Calculated properties

α-Al₂O₃, Ce replacing Al, defect charge of +1 by PBEsol -> minimum principal value of the onsite force-constant tensor Φii of the cerium atom 16.0 eV/Å², on-site force constant of Ce along the intermediate principal axis 34.1 eV/Å², largest eigenvalue of the on-site force-constant matrix of Ce 34.1 eV/Å²
rock-salt MgO, Ce replacing Mg, defect charge of +2 by r2SCAN -> direction-independent on-site spring constant k of cerium 28.2 eV/Å²
wurtzite AlN, Ce replacing Al, defect charge of +1 by PBEsol -> minimum principal value of the onsite force-constant tensor Φii of the cerium atom 18.8 eV/Å², on-site force constant of Ce along the intermediate principal axis 20.8 eV/Å², largest eigenvalue of the on-site force-constant matrix of Ce 20.8 eV/Å²